{"formula": "PaOs3", "sg": "Pm-3m", "case": "(221) surface", "xc": "PBE", "surface energy σ [J/m^2]": 1.92}
{"formula": "RhThGeSi2", "sg": "I4mm", "xc": "r²SCAN", "net magnetic moment μ [μB/atom]": 0.00}
{"formula": "Ge, doped with 10^19.91 cm⁻³ Ga, grown at 760 °C with 10^−1 bar of hydrogen, annealed at 300 °C", "xc": "VASP (PBEsol with hybrid band edges)", "log10 of the hole concentration in cm⁻³": 19.91, "acceptor ionization energy EA [eV]": 0.00817, "log10 of the compensating charge concentration in cm⁻³": 12.33, "dopant supersaturation [eV]": -0.393}
{"formula": "KNi4Se2", "sg": "Cmmm", "xc": "PBE", "average volume per atom [Å³/atom]": 17.5}
{"formula": "TlSbF8", "sg": "P21", "xc": "r2SCAN+rVV10", "E_f [eV/atom]": -2.27}
{"formula": "HgRu2Ba2As2", "sg": "I4/mmm", "case": "(0 0 1)-oriented surface", "xc": "r2SCAN+rVV10", "surface energy σ [J/m^2]": 0.65}
{"formula": "SiO2: α-quartz with 1 N and 2 H added, and 1 O removed, structure 001f5f", "xc": "Our DFT code (PBEsol)", "energy relative to the starting structure [eV]": -0.18}
{"formula": "Ru5Gd2B4", "sg": "Fmmm", "case": "(0 1 0)-oriented surface", "xc": "RPBE", "DFT-RPBE adsorption energy E_ads of N [eV]": -1.33}
{"formula": "Te–Ge pair in 2 µm thick Si doped to 5 × 10¹⁵ cm⁻³", "xc": "VASP (PBE, full mesh)", "log10 dark current [A/cm²]": -17.4}
{"formula": "Rh2LaGe2", "sg": "I4/mmm", "xc": "r²SCAN", "D_calc [g/cc]": 8.71, "formation energy ΔEcp relative to the most competing phases [meV atom⁻¹]": -49, "cohesive energy Ec [eV/atom]": 5.47, "DOS(EF) [per eV per atom]": 0.49}
{"formula": "Cu2LaP2", "sg": "I4/mmm", "case": "NSP calculation", "xc": "r2SCAN+rVV10", "E_f [eV/atom]": -0.85}
{"formula": "InZnNi4Tm2", "sg": "Pmm2", "xc": "PBEsol", "D_calc [g/cc]": 9.81, "DOS(EF) [per eV per atom]": 0.63}
{"formula": "Rh5ZrKAs2", "sg": "P4/mmm", "xc": "PBE", "average volume per atom [Å³/atom]": 18.9}
{"formula": "Si: the Si(001) surface with 1 B and 3 Ge added, and 1 Si removed, structure da12a3", "xc": "Our DFT code (PBEsol)", "energy relative to the starting structure [eV]": -0.32}
{"formula": "Os2CaB2", "sg": "Fddd", "case": "(1 1 1)-oriented surface", "xc": "RPBE", "DFT-RPBE adsorption energy E_ads of N [eV]": -1.25}
{"formula": "MgNi4P2", "sg": "P42/mnm", "xc": "r²SCAN", "net magnetic moment μ [μB/atom]": 0.00}
{"formula": "Bi2ZnCa2", "sg": "Cmc2_1", "xc": "HSE06", "calculated electronic band gap [eV]": 0.38}
{"formula": "Nb-doped WSe2 (10^17.4 cm⁻³) grown at 650 °C with an anion share of 0.3", "xc": "HSE06 defect energies in mass action", "log10 of the hole concentration in cm⁻³": 16.98, "dopant supersaturation [eV]": -1.23}
{"formula": "Rh2SrSb2", "sg": "I4/mmm", "xc": "r2SCAN+rVV10", "average volume per atom [Å³/atom]": 22.5}
{"formula": "LiSbO3", "sg": "R-3", "xc": "HSE06", "calculated smallest direct gap [eV]": 5.10}
{"formula": "BiCs2F5", "sg": "P-1", "xc": "HSE06", "calculated electronic band gap [eV]": 6.53}
{"formula": "Pd2TlSe3", "sg": "R-3m", "case": "(0001)-oriented surface", "xc": "r2SCAN+rVV10", "surface energy σ [J/m^2]": 0.24}
{"formula": "NaTh3As4", "sg": "R-3m", "xc": "r²SCAN", "average volume per atom [Å³/atom]": 27.9}
{"formula": "ZrRb2F6", "sg": "P-3m1", "xc": "r²SCAN", "net magnetic moment μ [μB/atom]": 0.00}